First-principles data

At the PBEsol level, the (001) surface plane of V8Mo3 [C2/m, no. 12] (11.3 Å slab) shows a theoretical band gap of 0.0 eV.